Calculated properties

Calculations on AlPSeS3 (P1, #1) with HSE06 hybrid DFT yield a calculated band gap Eg of 3.03 eV.
Calculations on La2AgAuSn2 (P3m1, #156) with r2SCAN meta-GGA yield an average QTAIM charge of La of 1.54 e, an average QTAIM charge of Ag of -0.67 e, an average QTAIM charge of Au of -1.19 e and an average QTAIM charge of Sn of -0.60 e.
Calculations on Ca6Br5Cl7 (Amm2, #38) with r2SCAN+rVV10 yield a hull distance of 15 meV atom⁻¹, a cohesive energy (E_coh) of 4.24 eV atom⁻¹ and a ρ of 2.73 g/cm³.
With r2SCAN+U, we obtain for NaNiP3O9 (R3, #146) a calculated minimum vertical gap between the valence and conduction bands of 5.09 eV.
Calculations on C11H14N4 (P-1, #2) with r2SCAN+rVV10 yield a minimum H–N interatomic distance of 1.02 Å, a minimum C–H interatomic distance of 1.08 Å, a minimum C–N interatomic distance of 1.33 Å and a nearest-neighbour spacing d(N–N) of 1.35 Å.
With r2SCAN meta-GGA, we obtain for Zn2Ge (Fm-3m) an elastic stiffness constant C11 of 93.9 GPa, an elastic stiffness constant C12 of 64.7 GPa and an elastic stiffness constant C44 of 32.4 GPa.
With r2SCAN meta-GGA, we obtain for W2MoMnB4 (Pmm2, #25) a magnetic moment per atom of 0.33 μB/atom.
With r2SCAN+rVV10, we obtain for ordered Zr2Te2.5Se0.5 (C2/m, #12) an average Bader volume per Zr atom of 15.3 Å^3, an average Bader volume per Te atom of 37.0 Å^3 and an average Bader volume per Se atom of 25.6 Å^3.
With r2SCAN+rVV10, we obtain for Ba5SiSb2 (Pnma, #62) a Sb 5p PDOS per atom integrated over occupied states of 5.0 and an antimony 5p band centre (filled states only, valence band top at zero) of -1.17 eV.
Calculations on SrCa2Cu2 (Cmc21) with r2SCAN+rVV10 yield a hyperbolic bandwidth of 0.00 eV and an interband ε2 averaged over 800–2500 nm of 38.
With r2SCAN meta-GGA, we obtain for Ti3Au4Sn4 (I-42m, #121) a minimum Ti–Au interatomic distance of 2.63 Å and a minimum Au–Sn interatomic distance of 2.69 Å.
With r2SCAN meta-GGA, we obtain for Rb3NaPb2F9 (P-3m1, #164) a colour parameter L* of 26, a redness (a*) of 14, a CIELAB b* of 1 and a CIE 1976 a,b chroma of 15.
Calculations on Mg2Ni3Ga2 (R-3m, #166) with r2SCAN meta-GGA yield a colour parameter L* of 79, a redness (a*) of 3, a CIELAB b* of 17 and a CIE 1976 a,b chroma of 18.
Calculations on Er2ScIn3Te6 (C2/m, #12) with HSE06 hybrid DFT (remark: 4f levels left out) yield a calculated band gap Eg of 0.00 eV.
Calculations on C12H8MnN10 (P-1) with r2SCAN+rVV10 yield a B0 of 13 GPa.
With r2SCAN meta-GGA, we obtain for KZn2(BO3)Br2 (R32, #155) an effective mass of electrons in the (001) plane of 0.47 m₀ and an electron mass parallel to the c-axis of 0.43 m₀.
Calculations on Y6As3P2S (C2/m, #12) with r2SCAN meta-GGA yield a minimum Y–P interatomic distance of 2.82 Å, a minimum Y–As interatomic distance of 2.86 Å and a minimum Y–S interatomic distance of 2.88 Å.
With r2SCAN+rVV10, we obtain for RbKThBr6 (P-31c) an average Bader volume per Rb atom of 29.6 Å^3, an average Bader volume per K atom of 22.3 Å^3, an average Bader volume per Th atom of 21.2 Å^3 and an average Bader volume per Br atom of 45.3 Å^3.
Calculations on CsAgH2 (I-42d, #122) with r2SCAN meta-GGA yield an average volume per atom of 19.6 Å3/atom.
Calculations on MnSn5Br12 (C2/m, #12) with r2SCAN+U+rVV10 yield a θCW of -1.5 K.
With r2SCAN meta-GGA, we obtain for Ti9InAl2 (P4/mmm) an average volume per atom of 17.1 Å3/atom.
With HSE06 hybrid DFT, we obtain for Sr3CoNbO7 (Cm, #8) a maximum absolute site-projected moment within Co spheres of 2.99 μ_B and a maximum absolute site-projected moment within O spheres of 0.18 μ_B.
With r2SCAN meta-GGA, we obtain for Hf4CrZn3 (P4/mmm, #123) a Fermi-level DOS projected onto Hf 5d orbitals (per eV per Hf atom) of 0.60, a Fermi-level DOS projected onto Cr 3d orbitals (per eV per Cr atom) of 0.90 and a Fermi-level DOS projected onto Zn 3d orbitals (per eV per Zn atom) of 0.010.
Calculations on Ag5Bi (Cmmm, #65) with r2SCAN meta-GGA yield an elastic stiffness constant C11 of 104 GPa, an elastic stiffness constant C12 of 75.6 GPa, an elastic stiffness constant C13 of 78.3 GPa, an elastic stiffness constant C22 of 97.8 GPa, an elastic stiffness constant C23 of 75.7 GPa and an elastic stiffness constant C33 of 103 GPa.
With r2SCAN+rVV10, we obtain for SrY2Te4 (Cmcm, #63) an elastic stiffness constant C44 of 15.1 GPa, an elastic stiffness constant C55 of 20.6 GPa and an elastic stiffness constant C66 of 34.2 GPa.
With r2SCAN meta-GGA, we obtain for Sr2Mg3GaSn4 (P-4m2) an absolute value of eQV_zz/h at the gallium nucleus of 10.8 MHz and a highest Ga NQR frequency of 5.40 MHz.
Calculations on Sc2Hf (C2/m, #12) with r2SCAN meta-GGA yield an elastic stiffness constant C44 of 46.9 GPa, an elastic stiffness constant C55 of 47.6 GPa, an elastic stiffness constant C66 of 45.8 GPa, an elastic stiffness constant C15 of 2.2 GPa, an elastic stiffness constant C25 of 3.1 GPa and an elastic stiffness constant C35 of 1.3 GPa.
With r2SCAN meta-GGA, we obtain for WFe4Al3 (P4/mmm, #123) a Fermi-level DOS projected onto W 5d orbitals (per eV per W atom) of 0.46, a Fermi-level DOS projected onto Fe 3d orbitals (per eV per Fe atom) of 0.70 and a Fermi-level DOS projected onto Al 3p orbitals (per eV per Al atom) of 0.13.
Calculations on SrNpBr6 (R-3) with r2SCAN+rVV10 yield a formation energy per atom of -1.90 eV atom⁻¹.
With r2SCAN meta-GGA, we obtain for Cs2NaAsO4 (P21/m, #11) an average QTAIM charge of Cs of 0.86 e, an average QTAIM charge of Na of 0.89 e, an average QTAIM charge of As of 2.74 e and an average QTAIM charge of O of -1.33 e.
With r2SCAN meta-GGA, we obtain for BaPtAuSn2 (P4/nmm) a formation energy per atom of -0.78 eV atom⁻¹.
With r2SCAN meta-GGA, we obtain for In3Ga2Sn4 (C2/c, #15) an average QTAIM charge of In of 0.17 e, an average QTAIM charge of Ga of -0.08 e and an average QTAIM charge of Sn of -0.09 e.